Computed values

We ran r2SCAN on orthorhombic V5Zn in Cmmm, #65 and found that its optical dielectric constant (real part, 633 nm) is 0.43 and its optical dielectric constant (imaginary part, 633 nm) is 21.
When rhombohedral RbInBiH in R3m, #160 is calculated with r2SCAN+rVV10, the electron effective mass mn* (density of states) is 0.052 m₀, the CB effective density of states at room temperature is 3e+17 per cm³, the energy separation to the next conduction band is 2.74 eV, the effective hole mass is 0.44 m₀, the density of states effective mass of holes is 2.3 m₀ and the hole effective density of states (Nv) at room temperature is 8.7e+19 per cm³.
We ran r2SCAN on Hf3MnPt12 in P4/mmm and found that its Hf-5d N(EF) per eV per Hf atom is 0.14, its Mn-3d N(EF) per eV per Mn atom is 0.19 and its Pt-5d N(EF) per eV per Pt atom is 0.45.
When orthorhombic SrY2Se4 in Pnma, #62 is calculated with r2SCAN+rVV10, the linear pressure coefficient of Eg is -56.7 meV/GPa, the calculated slope of Eg versus the natural logarithm of volume is 3.16 eV, the calculated volume deformation potential of the minimum direct band gap is 3.16 eV and the bulk modulus under hydrostatic loading is 55.6 GPa.
When Rb2NaNpSe4 in P2/m is calculated with r2SCAN+rVV10, the EFG tensor eigenvalue Vzz for Na is -0.29 ×10²¹ V/m², the sodium electric field gradient (EFG) asymmetry parameter is 0.81, the unsigned quadrupole coupling constant (QCC) of Na is 0.732 MHz and the max. NQR freq. (Na) is 0.404 MHz.
We ran r2SCAN on tetragonal NbV5Sb2 in P-4m2, #115 and found that its minimum V–V interatomic distance is 2.48 Å, its NN Nb–V separation is 2.50 Å and its NN V–Sb separation is 2.75 Å.
We ran r2SCAN on Sc4NiIrCu2 in R-3m and found that its single-crystal elastic constant C11 is 186 GPa, its single-crystal elastic constant C12 is 86.3 GPa, its single-crystal elastic constant C13 is 81.0 GPa, its single-crystal elastic constant C33 is 189 GPa, its single-crystal elastic constant C44 is 46.6 GPa and its single-crystal elastic constant C14 is -5.9 GPa.
When trigonal LiGdCu2As2 in P-3m1, #164 is calculated with HSE06, the calculated band gap Eg is 0.00 eV.
When orthorhombic SrYCu2 in Amm2, #38 is calculated with r2SCAN, the spectral position of the reflectivity minimum is 400 nm and the reflectance at the local minimum of the reflection spectrum is 34 %.
When La3AsS2 in Immm is calculated with r2SCAN+rVV10, the single-crystal elastic constant C11 is 139 GPa, the single-crystal elastic constant C12 is 24.4 GPa, the single-crystal elastic constant C13 is 80.7 GPa, the single-crystal elastic constant C22 is 197 GPa, the single-crystal elastic constant C23 is 24.1 GPa and the single-crystal elastic constant C33 is 136 GPa.
We ran r2SCAN on Ti6Ta2Mo in P-3 and found that its net spin moment is 0.00 μ_B/atom.
We ran r2SCAN on orthorhombic RbPb2YF8 in Pmmm, #47 and found that its m*h,b is 1.9 m₀, its mh* along c is 2.1 m₀ and its a-axis hole mass mh,a is 4.1 m₀.